Crystal	Case	Method	Remark	Result
a-InGaZnO (In:Ga:Zn = 2:3:1)	In atom (bonded to 6 O; 3.91 Å from the defect) at an O vacancy (charge 0; the missing O was bonded to 2 In and 2 Ga; nearest metals Ga at 1.7 Å, In at 1.9 Å, Ga at 2.6 Å, In at 2.7 Å and Ga at 3.6 Å)	HSE06 on r²SCAN geometries	such values missed their lab check, which had only other elements; a learned potential made the glass	¹¹⁵In NQCC (C_Q) 151 MHz
amorphous In-Ga-Zn oxide (In:Ga:Zn = 10:1:1)	In atom (bonded to 6 O; 3.50 Å from the defect) at interstitial H (charge -1; as a hydroxyl; nearest metals Ga at 2.7 Å, Zn at 2.7 Å, In at 2.8 Å, In at 3.0 Å and In at 3.2 Å)	r²SCAN	such values missed their lab check, which had only other elements; a learned potential made the glass; it may ionize in a larger cell; metals trap two of the electrons, and in HSE06 such forms are almost never as stable as charge +1; includes a lasting rearrangement of the glass	¹¹⁵In NQCC (C_Q) -211 MHz; asymmetry parameter of the nuclear quadrupole interaction 0.44
amorphous In-Ga mixed oxide with a molar In-to-Ga ratio of 2:1	In atom (bonded to 6 O; 3.39 Å from the defect) at an O vacancy (charge +2; the missing O was bonded to 3 In; nearest metals In at 2.3 Å, In at 2.6 Å, Ga at 2.9 Å, In at 3.3 Å and Ga at 3.4 Å)	r²SCAN	such values missed their lab check, which had only other elements; a learned potential made the glass	¹¹⁵In NQCC (C_Q) -340 MHz; asymmetry parameter of the nuclear quadrupole interaction 0.56
amorphous In-Zn mixed oxide with a molar In-to-Zn ratio of 1:2	In atom (bonded to 6 O at 2.12 to 2.22 Å), quenched, defect-free, sample ID 7	r²SCAN	such values missed their lab check, which had only other elements; a learned potential made the glass	¹¹⁵In NQCC (C_Q) -166 MHz; asymmetry parameter of the nuclear quadrupole interaction 0.31
amorphous In-Zn oxide (In:Zn = 2:1)	In atom (bonded to 5 O; 3.94 Å from the defect) at an O vacancy with one H 3.8 Å away (charge -1; as H on metal; the missing O was bonded to 3 In and 1 Zn; the metals nearest to the vacant site are Zn at 1.8 Å, In at 1.8 Å, In at 2.2 Å, Zn at 2.9 Å and In at 3.2 Å)	r²SCAN	such values missed their lab check, which had only other elements; a learned potential made the glass; it may ionize in a larger cell; metals trap two of the electrons, and in HSE06 such forms are almost never as stable as charge +1	¹¹⁵In NQCC (C_Q) 324 MHz; asymmetry parameter of the nuclear quadrupole interaction 0.20
amorphous In-Ga mixed oxide with a molar In-to-Ga ratio of 1:1	In atom (bonded to 6 O at 2.06 to 2.48 Å), quenched, defect-free, sample ID 5	r²SCAN	such values missed their lab check, which had only other elements; a learned potential made the glass	¹¹⁵In NQCC (C_Q) -148 MHz; asymmetry parameter of the nuclear quadrupole interaction 0.40
amorphous In-Zn mixed oxide with a molar In-to-Zn ratio of 1:1	In atom (bonded to 5 O at 2.09 to 2.21 Å), quenched, defect-free, sample ID 7	r²SCAN	such values missed their lab check, which had only other elements; a learned potential made the glass	¹¹⁵In NQCC (C_Q) -194 MHz; asymmetry parameter of the nuclear quadrupole interaction 0.43
amorphous InGaZnO4 cooled from the melt at 3 K/ps	In atom (bonded to 6 O; to 7 O without the defect; 2.69 Å from the defect) at an O vacancy (charge +2; the missing O was bonded to 2 In and 1 Ga; nearest metals In at 2.0 Å, Ga at 2.1 Å, Ga at 2.5 Å, In at 2.7 Å and Ga at 3.3 Å)	r²SCAN	such values missed their lab check, which had only other elements; a learned potential made the glass	¹¹⁵In NQCC (C_Q) -201 MHz; asymmetry parameter of the nuclear quadrupole interaction 0.45
a-InGaZnO (In:Ga:Zn = 3:2:1)	In atom (bonded to 4 O and 1 H; to 5 O without the defect; 1.86 Å from the defect) at interstitial H (charge -1; as H on metal; nearest metals Zn at 1.7 Å, In at 1.8 Å, In at 2.6 Å, In at 3.3 Å and Ga at 3.7 Å)	LAK on r²SCAN geometries	such values missed their lab check, which had only other elements; a learned potential made the glass; usually not the lowest form at this charge	¹¹⁵In NQCC (C_Q) -150 MHz
amorphous In-Ga-Zn oxide (In:Ga:Zn = 3:1:1)	In atom (bonded to 6 O; 2.77 Å from the defect) at interstitial H (charge +1; as a hydroxyl; nearest metals In at 2.6 Å, Ga at 2.7 Å, In at 2.7 Å, In at 2.8 Å and In at 2.8 Å)	LAK on r²SCAN geometries	such values missed their lab check, which had only other elements; a learned potential made the glass	¹¹⁵In NQCC (C_Q) -115 MHz
amorphous In-Zn oxide (In:Zn = 5:1)	In atom (bonded to 5 O at 2.07 to 2.21 Å), defect-free, quenched sample 7	r²SCAN	such values missed their lab check, which had only other elements; a learned potential made the glass	¹¹⁵In NQCC (C_Q) 199 MHz; asymmetry parameter of the nuclear quadrupole interaction 0.65
amorphous In-Ga mixed oxide with a molar In-to-Ga ratio of 3:1	In atom (neighbours O at 2.01, 2.18, 2.19, 2.31 and 2.34 Å; H at 1.86 Å; nearest metal In at 3.12 Å; 1.86 Å from the defect) at an O vacancy holding one H (charge +1; as H on metal; the missing O was bonded to 3 In and 1 Ga; nearest metals In at 2.0 Å, In at 2.1 Å, Ga at 2.1 Å, In at 2.7 Å and Ga at 3.7 Å)	LAK on r²SCAN geometries	such values missed their lab check, which had only other elements; a learned potential made the glass	¹¹⁵In NQCC (C_Q) -281 MHz; asymmetry parameter of the nuclear quadrupole interaction 0.65
a-InGaZnO (In:Ga:Zn = 2:1:2)	In atom (bonded to 4 O at 1.99 to 2.10 Å), quenched, defect-free, sample ID 6	r²SCAN	such values missed their lab check, which had only other elements; a learned potential made the glass; the sign means little, as η is near 1	¹¹⁵In NQCC (C_Q) -225 MHz; asymmetry parameter of the nuclear quadrupole interaction 0.99
non-crystalline In2O3	In atom (bonded to 7 O; to 6 O without the defect; 2.87 Å from the defect) at interstitial H (charge -1; as a hydroxyl; nearest metals In at 2.5 Å, In at 2.7 Å, In at 2.9 Å, In at 2.9 Å and In at 3.1 Å)	LAK on r²SCAN geometries	such values missed their lab check, which had only other elements; a learned potential made the glass; the structure isn't a minimum in HSE06; it may ionize in a larger cell; metals trap two of the electrons, and in HSE06 such forms are almost never as stable as charge +1	¹¹⁵In NQCC (C_Q) -193 MHz
amorphous In-Ga mixed oxide with a molar In-to-Ga ratio of 1:2	In atom (bonded to 5 O at 2.01 to 2.56 Å), quenched, defect-free, sample ID 5	HSE06 on r²SCAN geometries	such values missed their lab check, which had only other elements; a learned potential made the glass	¹¹⁵In NQCC (C_Q) 406 MHz
a-InGaZnO (In:Ga:Zn = 3:1:2)	In atom (with a share of the trapped electrons; neighbours O at 2.13, 2.14, 2.19 and 2.24 Å; nearest metal In at 2.78 Å; 2.05 Å from the defect) at an O vacancy (charge 0; the missing O was bonded to 3 In and 1 Ga; nearest metals In at 1.9 Å, In at 2.1 Å, In at 2.3 Å, Ga at 2.9 Å and Zn at 3.3 Å)	HSE06 on r²SCAN geometries	such values missed their lab check, which had only other elements; a learned potential made the glass	¹¹⁵In NQCC (C_Q) -175 MHz; asymmetry parameter of the nuclear quadrupole interaction 0.52